Formula & System & Method & Remark & Result \\
\hline
single boron solute atom on a substitutional site 2.2 Å below the (110) surface of tungsten & B does not stay on-site when relaxed & rev-vdW-DF2 & this method missed its lab check on pure metals & substitution energy (B taken from gaseous BH3 minus 3/2 H2, W returned to solid W) 1.42 eV; segregation energy (from the like site 4.4 Å deep, negative if this site is favored) -0.05 eV \\
Br in place of one Si atom 5.0 Å below the Ni/Si-terminated NiSi(010) surface & axes b < a < c & r²SCAN+rVV10 on rescaled rev-vdW-DF2 geometries & the same calculation in rev-vdW-DF2 missed its lab check on pure metals & substitution energy (Br taken from gaseous HBr minus ½ H2, Si returned to solid Si) 3.50 eV \\
Rh in place of one Si atom 0.5 Å below the Si-terminated tetragonal MoSi2(112) surface & - & RPBE on rescaled rev-vdW-DF2 geometries & the same calculation in rev-vdW-DF2 missed its lab check on pure metals; metastable, as a structure with a displaced host atom lies lower & substitution energy (Rh taken from solid Rh, Si returned to solid Si) -0.04 eV; segregation energy (from the like site 4.4 Å deep, negative if this site is favored) -2.34 eV \\
P in place of one Mo atom in the top plane of the stepped Mo(321) surface & - & r²SCAN+rVV10 on rescaled rev-vdW-DF2 geometries & the same calculation in rev-vdW-DF2 missed its lab check on pure metals & substitution energy (P taken from gaseous PH3 minus 3/2 H2, Mo returned to solid Mo) -2.95 eV; segregation energy (from the like site 4.0 Å deep, negative if this site is favored) -3.04 eV \\
substitutional Ge at the Pt site 4.0 Å below the Si-terminated PtSi(011) surface & axis convention b < a < c & BEEF-vdW on rescaled rev-vdW-DF2 geometries & the same calculation in rev-vdW-DF2 missed its lab check on pure metals & substitution energy (Ge taken from solid Ge, Pt returned to solid Pt) 3.09 eV \\
B substituting for one Si atom at a depth of 0.4 Å in Si-terminated NbSi2(10-12) & B does not stay on-site when relaxed & rev-vdW-DF2 & this method missed its lab check on pure metals & substitution energy (B taken from gaseous BH3 minus 3/2 H2, Si returned to solid Si) -0.17 eV; segregation energy (from the like site 4.1 Å deep, negative if this site is favored) -0.75 eV \\
single Mg-for-Co substitution 4.3 Å under the mixed Co–Si termination of CoSi(100) & - & rev-vdW-DF2 & this method missed its lab check on pure metals; the clean slab may be magnetic & substitution energy (Mg taken from solid Mg, Co returned to ferromagnetic solid Co) 2.23 eV \\
substitutional Ni at the Si site 4.2 Å below the Si-terminated (011) surface of MnP-type RhSi & axis convention b < a < c & rev-vdW-DF2 & this method missed its lab check on pure metals & substitution energy (Ni taken from ferromagnetic solid Ni, Si returned to solid Si) 2.67 eV \\